DFT results

Compound	Space group	Functional	Magnetic moment [Bohr magnetons per atom]
Mn3Sc5Ca	P1, #1	r2SCAN meta-GGA	0.00